Relaxed structures from a DFT study of Al on Ga's site at the As core of the 30° Shockley partial in GaAs (F-43m)

They can include metastable forms and reference structures, such as a clean host or a free molecule. Learned potentials proposed many of the starting structures, and made any amorphous part.

The defect in the dipole's cell (AlAs288Ga287), relaxed in r2SCAN:
576
Lattice="21.4436 -19.6645 0.9696 20.3312 19.6645 -0.8532 0 0 16.0337" pbc="T T T"
As 12.495 9.41 -0.361
Ga 28.723 10.223 -0.286
As 17.196 6.133 -0.184
As 24.151 6.121 -0.152
Ga 19.517 6.941 -0.152
Ga 26.458 6.935 -0.206
As 19.489 9.394 -0.164
As 26.427 9.387 -0.209
Ga 14.83 10.217 -0.234
Ga 21.806 10.207 -0.158
As 14.856 12.677 -0.206
Ga 24.115 13.477 -0.15
As 21.913 2.851 -0.072
Ga 17.261 3.682 -0.119
Ga 24.218 3.669 -0.098
As 21.806 12.661 -0.122
Ga 17.188 13.488 -0.132
As 24.138 15.931 -0.075
Ga 15.215 0.412 0.049
Ga 22.025 0.398 0.045
As 17.252 15.944 -0.046
Ga 19.583 16.778 -0.019
As 12.97 -0.454 0.145
Ga 26.861 -2.858 0.236
Ga 12.988 -2.916 0.288
As 29.294 -6.935 0.401
As 31.643 -3.585 0.395
Ga 10.73 -6.306 0.471
Ga 31.623 -6.066 0.495
As 10.758 -3.896 0.478
As 8.393 -7.008 0.596
Ga 6.1 -2.9 0.721
Ga 34 -2.807 0.861
As 6.138 -0.425 0.859
Ga 3.901 0.445 0.967
As 41.225 -0.423 1.099
Ga 38.936 0.412 1.16
As 4.22 2.887 1.204
As 34.163 -0.365 1.279
Ga 6.581 3.688 1.268
As 6.637 6.146 1.369
Ga 34.489 3.747 1.505
As 34.527 6.189 1.536
Ga 8.981 6.932 1.556
Ga 11.329 10.256 1.617
As 11.421 2.814 1.673
As 32.19 2.994 1.675
As 13.69 6.133 1.72
Ga 29.909 6.995 1.672
As 29.892 9.434 1.694
As 9.581 -0.624 1.77
Ga 13.74 3.677 1.795
Ga 27.68 3.677 1.849
As 27.622 6.133 1.79
Ga 16.018 6.947 1.805
As 16.001 9.403 1.784
As 22.962 9.388 1.842
Ga 18.327 10.213 1.838
Ga 25.271 10.2 1.804
As 25.263 12.652 1.835
As 18.432 2.857 1.909
As 25.382 2.854 1.91
Ga 20.745 3.67 1.92
As 20.68 6.123 1.861
Ga 22.993 6.935 1.853
As 18.34 12.669 1.875
Ga 20.66 13.487 1.893
As 23.219 -0.42 2.047
As 30.043 -0.409 1.954
Ga 25.52 0.402 2.009
As 20.71 15.943 1.977
Ga 23.026 16.774 1.958
As 16.277 -0.416 2.112
Al 11.761 0.404 2.072
Ga 18.575 0.408 2.069
As 18.731 -16.789 2.209
Ga 21.042 -15.957 2.176
As 21.043 -3.686 2.19
Ga 16.409 -2.868 2.217
Ga 23.355 -2.871 2.192
As 21.106 -13.502 2.251
Ga 16.498 -12.669 2.312
Ga 23.426 -12.684 2.261
As 16.502 -10.219 2.335
As 23.449 -10.227 2.289
Ga 18.811 -9.405 2.291
Ga 25.774 -9.413 2.332
As 18.789 -6.953 2.274
As 25.767 -6.957 2.306
Ga 21.101 -6.138 2.257
As 14.117 -3.704 2.308
As 28.052 -3.679 2.284
Ga 30.373 -2.821 2.321
Ga 14.156 -6.158 2.353
Ga 28.093 -6.134 2.378
Ga 9.554 -3.013 2.41
Ga 32.17 0.654 2.377
As 30.449 -10.256 2.484
Ga 11.876 -9.442 2.467
As 11.862 -6.999 2.497
As 32.794 -6.933 2.535
Ga 7.234 -6.202 2.615
As 7.249 -3.758 2.671
Ga 7.492 0.411 2.746
Ga 35.136 -6.149 2.757
As 35.191 -3.691 2.843
Ga 37.547 -2.889 2.937
As 2.833 -0.425 2.976
Ga 0.549 0.421 3.036
As 37.791 -0.436 3.146
Ga 35.508 0.367 3.244
As 7.796 2.826 3.259
As 35.617 2.856 3.46
Ga 10.169 3.59 3.605
As 10.164 6.074 3.594
Ga 33.379 6.988 3.561
As 12.495 9.407 3.649
Ga 31.084 3.846 3.689
As 31.05 6.261 3.68
Ga 12.493 6.933 3.699
Ga 28.737 10.222 3.719
As 14.925 2.852 3.844
As 28.841 2.86 3.841
As 17.19 6.125 3.825
Ga 26.465 6.946 3.8
As 19.49 9.393 3.844
As 26.432 9.398 3.798
Ga 14.827 10.221 3.776
As 14.847 12.684 3.806
As 21.917 2.853 3.933
Ga 17.252 3.671 3.893
Ga 24.22 3.669 3.908
As 24.159 6.123 3.854
Ga 19.512 6.938 3.858
Ga 21.808 10.209 3.851
As 21.817 12.666 3.885
Ga 17.18 13.489 3.882
Ga 24.131 13.486 3.857
As 24.181 15.945 3.93
Ga 22.061 0.402 4.042
Ga 28.913 0.379 3.979
As 17.235 15.944 3.974
Ga 19.562 16.775 3.995
As 19.766 -0.418 4.063
As 26.627 -0.422 4.057
Ga 15.054 0.406 4.088
As 22.184 -16.782 4.173
Ga 17.578 -15.964 4.231
Ga 24.513 -15.951 4.185
As 17.578 -3.69 4.217
As 24.531 -3.692 4.22
Ga 19.879 -2.869 4.185
As 12.726 -0.439 4.197
As 17.639 -13.505 4.299
As 24.584 -13.497 4.269
Ga 19.949 -12.683 4.264
Ga 26.916 -12.684 4.332
As 19.965 -10.227 4.292
Ga 22.281 -9.41 4.29
As 15.328 -6.964 4.341
As 22.265 -6.956 4.271
Ga 17.631 -6.142 4.28
Ga 24.586 -6.145 4.295
Ga 12.942 -2.886 4.303
Ga 26.849 -2.866 4.253
As 13.05 -10.241 4.438
As 26.95 -10.222 4.351
Ga 15.349 -9.412 4.352
As 29.298 -6.932 4.408
As 31.66 -3.583 4.399
Ga 29.285 -9.405 4.46
Ga 10.671 -6.143 4.488
Ga 31.629 -6.065 4.5
As 10.638 -3.663 4.502
As 8.384 -6.994 4.604
Ga 6.169 -2.903 4.723
As 6.416 -0.439 4.819
Ga 34.041 -2.845 4.854
Ga 4.09 0.417 4.939
Ga 32.256 0.649 4.86
As 41.153 -0.424 5.129
Ga 38.866 0.415 5.203
As 4.249 2.874 5.202
As 34.38 -0.431 5.274
Ga 6.597 3.677 5.26
As 6.647 6.139 5.365
Ga 34.511 3.752 5.484
As 34.535 6.193 5.544
As 32.228 2.974 5.638
Ga 8.986 6.931 5.558
Ga 11.328 10.258 5.625
As 11.385 2.785 5.714
As 13.678 6.114 5.734
Ga 29.903 7.004 5.71
As 29.89 9.441 5.714
Ga 13.723 3.65 5.814
Ga 27.67 3.682 5.828
As 27.617 6.138 5.798
Ga 16.01 6.936 5.813
As 15.998 9.395 5.79
Ga 18.325 10.208 5.845
Ga 25.27 10.196 5.814
As 25.258 12.646 5.85
As 30.243 -0.351 5.948
As 18.438 2.857 5.915
As 25.375 2.854 5.919
Ga 20.749 3.67 5.926
As 20.682 6.122 5.868
Ga 22.994 6.933 5.857
As 22.961 9.386 5.85
As 18.343 12.664 5.879
Ga 20.663 13.486 5.897
Ga 18.593 0.408 6.04
Ga 25.482 0.401 6.047
As 20.718 15.942 5.975
Ga 23.033 16.781 5.952
As 16.302 -0.421 6.06
As 23.192 -0.423 6.075
As 18.716 -16.786 6.221
Ga 21.032 -15.955 6.188
As 21.04 -3.687 6.205
Ga 16.411 -2.873 6.21
Ga 23.351 -2.873 6.204
As 21.101 -13.5 6.261
Ga 16.504 -12.667 6.319
Ga 23.421 -12.676 6.271
As 16.504 -10.217 6.348
As 23.45 -10.221 6.298
Ga 18.812 -9.405 6.302
Ga 25.777 -9.406 6.343
As 18.787 -6.952 6.288
As 25.775 -6.948 6.314
Ga 14.161 -6.162 6.347
Ga 21.099 -6.14 6.27
As 14.12 -3.71 6.287
As 28.075 -3.659 6.288
Ga 30.401 -2.784 6.319
Ga 11.631 0.383 6.275
Ga 11.877 -9.445 6.442
As 11.865 -7.004 6.438
Ga 28.104 -6.121 6.384
As 30.451 -10.258 6.489
As 32.79 -6.932 6.546
Ga 7.228 -6.215 6.634
Ga 9.523 -3.009 6.626
As 7.226 -3.774 6.716
Ga 35.13 -6.146 6.777
As 35.176 -3.688 6.879
As 2.872 -0.417 6.915
Ga 7.352 0.435 6.948
Ga 37.527 -2.878 6.958
Ga 0.582 0.421 6.992
As 37.707 -0.418 7.202
As 9.518 -0.615 7.255
Ga 35.412 0.444 7.334
As 7.759 2.855 7.288
As 35.6 2.901 7.481
Ga 10.149 3.605 7.63
As 10.155 6.084 7.605
Ga 33.372 6.993 7.567
Ga 31.086 3.727 7.675
As 31.07 6.18 7.677
Ga 12.489 6.936 7.707
As 12.495 9.409 7.656
Ga 28.723 10.223 7.731
As 28.813 2.884 7.839
As 17.196 6.133 7.833
Ga 26.458 6.935 7.811
As 26.427 9.386 7.808
Ga 14.83 10.216 7.783
As 14.856 12.677 7.811
Ga 29 0.44 7.912
As 14.948 2.853 7.851
As 21.913 2.85 7.944
Ga 17.262 3.683 7.898
Ga 24.218 3.669 7.918
As 24.151 6.121 7.864
Ga 19.517 6.941 7.865
As 19.489 9.394 7.853
Ga 21.806 10.207 7.859
As 21.806 12.661 7.895
Ga 17.188 13.488 7.885
Ga 24.116 13.477 7.867
As 24.138 15.931 7.942
As 26.7 -0.41 8.033
As 17.253 15.944 7.971
Ga 19.583 16.778 7.998
As 19.723 -0.416 8.081
Ga 15.216 0.415 8.07
Ga 22.025 0.398 8.061
As 22.193 -16.783 8.172
Ga 17.579 -15.959 8.247
Ga 24.521 -15.955 8.182
As 17.561 -3.685 8.229
As 24.541 -3.684 8.226
Ga 19.866 -2.867 8.195
As 12.971 -0.456 8.163
As 17.639 -13.501 8.31
As 24.588 -13.499 8.268
Ga 19.949 -12.682 8.275
Ga 26.922 -12.694 8.333
As 19.969 -10.226 8.301
Ga 22.284 -9.408 8.299
As 22.272 -6.954 8.279
Ga 17.619 -6.139 8.29
Ga 24.592 -6.139 8.302
Ga 12.988 -2.918 8.306
Ga 26.861 -2.858 8.253
As 13.028 -10.221 8.447
As 26.951 -10.23 8.357
Ga 15.337 -9.412 8.361
As 15.312 -6.959 8.353
As 29.295 -6.936 8.418
As 31.643 -3.585 8.411
Ga 29.284 -9.409 8.466
Ga 10.73 -6.306 8.488
Ga 31.623 -6.066 8.511
As 10.758 -3.897 8.495
As 8.392 -7.008 8.613
Ga 6.1 -2.901 8.738
Ga 34 -2.807 8.878
As 6.141 -0.426 8.877
Ga 3.903 0.443 8.984
As 41.225 -0.423 9.116
Ga 38.935 0.412 9.177
As 4.22 2.886 9.221
As 34.163 -0.365 9.296
Ga 6.581 3.688 9.284
As 6.637 6.146 9.385
Ga 34.489 3.747 9.522
As 34.526 6.189 9.553
Ga 8.982 6.932 9.573
Ga 11.328 10.256 9.634
As 11.428 2.811 9.699
As 32.19 2.994 9.691
As 13.69 6.132 9.738
Ga 29.909 6.994 9.689
As 29.892 9.434 9.711
As 9.583 -0.622 9.781
Ga 13.744 3.676 9.814
As 27.622 6.133 9.807
Ga 16.018 6.947 9.822
As 16.001 9.403 9.801
Ga 25.271 10.201 9.821
As 18.433 2.857 9.926
As 25.382 2.854 9.927
Ga 20.746 3.671 9.936
Ga 27.68 3.677 9.866
As 20.68 6.123 9.878
Ga 22.993 6.935 9.869
As 22.962 9.388 9.859
Ga 18.327 10.214 9.855
As 18.341 12.669 9.891
As 25.264 12.652 9.852
Ga 20.66 13.487 9.91
As 30.043 -0.409 9.971
Ga 25.52 0.402 10.025
As 20.711 15.943 9.994
Ga 23.026 16.775 9.975
As 16.279 -0.415 10.13
As 23.219 -0.42 10.064
Ga 11.766 0.397 10.094
Ga 18.576 0.409 10.086
As 18.731 -16.789 10.225
Ga 21.042 -15.957 10.192
As 21.043 -3.686 10.207
Ga 16.409 -2.868 10.234
Ga 23.356 -2.871 10.208
As 21.106 -13.502 10.268
Ga 16.498 -12.669 10.329
Ga 23.426 -12.684 10.278
As 23.449 -10.227 10.306
Ga 18.811 -9.405 10.308
Ga 25.774 -9.413 10.349
As 18.789 -6.953 10.291
As 25.767 -6.957 10.323
Ga 21.101 -6.138 10.274
As 14.117 -3.704 10.325
As 28.052 -3.679 10.301
Ga 30.373 -2.821 10.337
As 16.502 -10.219 10.352
Ga 14.156 -6.158 10.37
Ga 28.093 -6.134 10.394
Ga 9.557 -3.01 10.426
Ga 32.17 0.654 10.393
As 30.449 -10.257 10.5
Ga 11.876 -9.442 10.484
As 11.862 -6.998 10.514
As 32.794 -6.933 10.552
Ga 7.234 -6.202 10.632
As 7.251 -3.757 10.687
Ga 35.136 -6.149 10.774
Ga 7.495 0.415 10.763
As 35.191 -3.691 10.859
Ga 37.547 -2.889 10.954
As 2.834 -0.425 10.993
Ga 0.55 0.421 11.053
As 37.791 -0.436 11.163
Ga 35.508 0.366 11.26
As 7.796 2.829 11.276
As 35.617 2.856 11.477
Ga 10.17 3.589 11.625
As 10.164 6.074 11.61
Ga 33.379 6.988 11.578
Ga 31.084 3.846 11.706
As 31.05 6.261 11.696
Ga 12.493 6.933 11.716
As 12.495 9.407 11.666
Ga 28.737 10.223 11.736
As 17.19 6.126 11.842
Ga 26.465 6.946 11.817
As 26.433 9.398 11.814
Ga 14.827 10.222 11.793
As 14.847 12.684 11.823
As 14.928 2.855 11.861
As 28.841 2.86 11.858
Ga 17.254 3.672 11.911
Ga 24.22 3.67 11.925
As 24.16 6.124 11.871
Ga 19.513 6.939 11.875
As 19.491 9.394 11.861
Ga 21.808 10.21 11.867
As 21.817 12.667 11.901
Ga 17.18 13.489 11.899
Ga 24.131 13.486 11.874
As 24.182 15.946 11.947
Ga 28.913 0.379 11.996
As 21.918 2.853 11.95
As 17.235 15.944 11.991
Ga 19.563 16.775 12.012
As 19.768 -0.418 12.08
As 26.627 -0.422 12.074
Ga 15.058 0.411 12.103
Ga 22.062 0.402 12.059
As 22.185 -16.782 12.19
Ga 17.578 -15.964 12.248
Ga 24.513 -15.952 12.201
As 17.578 -3.69 12.235
As 24.531 -3.692 12.236
Ga 19.879 -2.869 12.202
As 12.733 -0.434 12.216
As 17.639 -13.505 12.316
As 24.584 -13.497 12.285
Ga 19.949 -12.683 12.281
Ga 26.916 -12.683 12.348
As 19.965 -10.227 12.309
Ga 22.281 -9.41 12.306
As 22.265 -6.956 12.288
Ga 17.631 -6.142 12.297
Ga 24.586 -6.145 12.312
Ga 12.94 -2.883 12.318
Ga 26.849 -2.866 12.27
As 26.95 -10.222 12.368
Ga 15.349 -9.412 12.368
As 15.328 -6.964 12.358
As 29.298 -6.932 12.425
As 31.66 -3.583 12.416
As 13.05 -10.241 12.455
Ga 29.284 -9.405 12.476
Ga 10.671 -6.142 12.505
Ga 31.629 -6.065 12.517
As 10.637 -3.662 12.518
As 8.384 -6.993 12.621
Ga 6.17 -2.902 12.739
As 6.418 -0.438 12.835
Ga 34.041 -2.845 12.87
Ga 32.256 0.649 12.877
Ga 4.091 0.417 12.956
As 41.154 -0.424 13.146
Ga 38.866 0.415 13.219
As 4.249 2.874 13.219
As 34.38 -0.431 13.291
Ga 6.597 3.679 13.277
As 6.647 6.14 13.381
Ga 34.511 3.752 13.501
As 34.535 6.193 13.561
Ga 8.986 6.934 13.573
Ga 11.328 10.258 13.641
As 11.385 2.788 13.73
As 32.228 2.974 13.655
Ga 29.903 7.004 13.727
As 29.89 9.441 13.731
Ga 13.724 3.652 13.831
Ga 27.671 3.682 13.845
As 13.677 6.115 13.75
As 27.617 6.138 13.815
Ga 16.01 6.937 13.83
As 15.998 9.396 13.807
Ga 25.27 10.196 13.83
As 18.439 2.857 13.932
As 25.375 2.855 13.936
Ga 20.75 3.671 13.943
As 20.682 6.123 13.885
Ga 22.995 6.934 13.874
As 22.961 9.386 13.867
Ga 18.326 10.208 13.862
As 25.258 12.646 13.867
As 18.343 12.664 13.896
Ga 20.663 13.486 13.913
As 30.243 -0.351 13.965
As 20.718 15.943 13.991
Ga 23.034 16.781 13.968
As 16.305 -0.421 14.075
As 23.192 -0.423 14.092
Ga 18.596 0.408 14.057
Ga 25.483 0.401 14.064
As 18.716 -16.786 14.238
Ga 21.032 -15.955 14.204
As 21.04 -3.687 14.222
Ga 16.411 -2.873 14.227
Ga 23.351 -2.873 14.221
As 21.101 -13.5 14.278
Ga 16.504 -12.667 14.335
Ga 23.421 -12.676 14.288
As 23.45 -10.22 14.314
Ga 18.812 -9.405 14.319
As 18.787 -6.952 14.305
As 25.776 -6.947 14.331
Ga 21.099 -6.139 14.286
As 14.119 -3.709 14.303
As 28.075 -3.659 14.305
Ga 30.402 -2.784 14.336
Ga 11.626 0.386 14.29
As 16.504 -10.217 14.365
Ga 25.777 -9.406 14.36
Ga 14.161 -6.162 14.363
Ga 28.104 -6.12 14.401
As 30.451 -10.256 14.506
Ga 11.877 -9.445 14.458
As 11.865 -7.003 14.454
As 32.79 -6.931 14.563
Ga 9.524 -3.008 14.644
Ga 7.228 -6.214 14.651
As 7.226 -3.773 14.733
Ga 35.131 -6.146 14.794
As 35.176 -3.688 14.895
As 2.872 -0.416 14.931
Ga 37.527 -2.878 14.975
Ga 0.582 0.421 15.009
Ga 7.351 0.437 14.965
As 37.707 -0.418 15.219
As 9.517 -0.614 15.275
As 7.759 2.857 15.305
Ga 35.412 0.444 15.351
As 35.6 2.901 15.497
Ga 10.147 3.614 15.643
As 10.153 6.09 15.619
Ga 33.372 6.993 15.584
Ga 31.086 3.727 15.692
As 31.07 6.18 15.694
Ga 12.489 6.937 15.724
Ga 29 0.44 15.929
As 14.948 2.853 15.867
As 28.814 2.884 15.856
As 26.7 -0.41 16.05
As 19.724 -0.416 16.098
As 22.193 -16.783 16.189
Ga 24.521 -15.954 16.199
As 17.561 -3.686 16.245
As 24.541 -3.684 16.243
Ga 19.866 -2.867 16.211
Ga 17.579 -15.959 16.264
As 17.639 -13.501 16.327
As 24.588 -13.499 16.285
Ga 19.949 -12.682 16.292
As 19.969 -10.226 16.318
Ga 22.284 -9.408 16.316
As 22.272 -6.954 16.296
Ga 17.619 -6.139 16.307
Ga 24.592 -6.139 16.319
Ga 26.922 -12.694 16.35
As 26.951 -10.23 16.374
Ga 15.337 -9.412 16.378
As 15.312 -6.959 16.37
As 13.028 -10.221 16.464
Ga 29.284 -9.409 16.484
